Computed values

Mo$_6$CuPt (space group Pm-3) / HSE06 hybrid DFT / calculated band gap: 0.00 eV
Al$_3$PAs$_2$ (space group I-4m2), (100)-oriented surface, 7.9 Å thick / HSE12 / ionization energy: 6.15 eV
BaSrTlInI$_6$ (space group R3) / MS2 (remark: doubtful: it includes the strain energy of another functional's geometry) / energy of mixing from BaSrTl2I6 and BaSrIn2I6 in the R3 structure: 0.166 meV/atom
Np2Rh2In (space group P4/mbm) / r2SCAN meta-GGA / volume: 21.2 Å³ per atom
HfZr2TiN4 (space group P4mm), (110) surface, 11.2 Å film / optB88-vdW / density of states within about 0.2 eV of the Fermi level: 0.396 states/eV per atom
Pd$_3$AuP$_8$ (space group R-3), S$_{P}$ (next to 1 P and 3 Pd), doped with 12.5% sulfur / HSEsol+SOC / density of states within about 0.4 eV of the Fermi level: 0.299 states/eV per atom
Ti5CuAl4 (space group P4/mmm) / PET-OMat-S (machine-learned potential) / volume: 15.8 Å³ per atom
Tl$_4$Cr$_2$F$_2$I$_5$Cl (space group C2/m) / HSE06 hybrid DFT (remark: doubtful: it includes the strain energy of another functional's geometry) / energy of mixing from Tl2CrFCl3 and Tl2CrFI3 in the Immm structure: 3.591 meV/atom
BeZnGe$_2$As$_4$ (space group I-4), (100)-oriented surface, 8.3 Å thick / r²SCAN+D3(BJ)-ATM / ionization energy: 5.14 eV
Zn$_5$SSe$_2$Te$_2$ (space group Cm), (010)-oriented surface, 8.2 Å thick / DFT (PBEsol) / electron affinity: 3.58 eV
Ca2CoCuN2 (space group Pmmm), neutral N vacancy (next to 2 Co), 24-atom cell, from the pure elements / r2SCAN meta-GGA (remark: doubtful) / formation energy: 4.23 eV
InAl$_5$N$_3$P$_3$ (space group P3m1), Si$_{N}$ (site 1 of 3), 1 in every 12 substituted / HSE06 hybrid DFT / substitution energy: 3.99 eV
CaScNi$_2$Al$_4$ (space group Amm2) / HSE12 / density of states within about 0.4 eV of the Fermi level: 0.341 states/eV per atom
Sn$_5$S$_6$ (space group C2/m), (110)-oriented surface, 11.8 Å thick / r2SCAN meta-GGA (remark: doubtful: the cells may differ in a second way, such as a distortion that only some of them made, so their differences needn't come from the stated change) / electron affinity: 4.30 eV
V5WRu4 (space group P4/mmm), (110) surface, 6.3 Å film / HSE06 hybrid DFT / density of states within about 0.2 eV of the Fermi level: 0.581 states/eV per atom
ordered ZnSe$_{0.125}$Te$_{0.875}$ (space group Cm), V$_{Te}^{0}$ (site 4 of 5), 32-atom cell, chemical potentials of the pure elements / r²SCAN+SOC (remark: doubtful: it includes the strain energy of another functional's geometry) / formation energy: 3.27 eV
Y5PdIn4 (space group P4/mmm), (101) surface, 6.9 Å film / HSE06 hybrid DFT / work function: 3.63 eV
V$_5$Ru$_2$Fe (space group I4/mmm), (100)-oriented surface, 8.3 Å thick / r2SCAN meta-GGA / mean distance to the nearest neighbour: 2.447 Å / distance between the film's outermost nuclei: 6.251 Å / shortest distance between two atoms: 2.334 Å
Li$_2$CdSiS$_4$ (space group I-4) / r²SCAN+D4 / volume: 20.5 Å³ per atom
In$_6$P$_5$As (space group C2), (100)-oriented surface, 6.3 Å thick / SevenNet-l3i5 (machine-learned potential) / surface energy: 0.59 J/m²
In$_2$GaBP$_4$ (space group Pmm2) / r2SCAN meta-GGA / formation energy: -0.21 eV per atom
NaLi$_2$BiO$_4$ (space group Fmmm) / r2SCAN meta-GGA / onset of strong absorption (10 per μm): 2.160 eV / reflectance at 589 nm: 20.93 % / refractive index at 589 nm: 2.612 / extinction coefficient at 589 nm: 0.410 / refractive index at 193 nm: 1.998 / extinction coefficient at 193 nm: 0.892
La$_3$Ag$_2$Al$_4$ (space group C2/m), (110)-oriented surface, 8.5 Å thick / SevenNet-l3i5 (machine-learned potential) / surface energy: 0.73 J/m²
MgCrGaS4 (space group Imma), Br substituting for S (next to 1 Cr, 2 Ga and 1 Mg), 1 in 16 / PBEsol+DMFT / largest lasting moment of a d shell in the paramagnet: 3.924 μB / largest instantaneous moment of a d shell: 4.033 μB